At the r2SCAN meta-GGA level, ordered Ba0.25Sr0.75SnO3 (Pm, #6) shows a mean atomic volume of 13.5 Å³ per atom.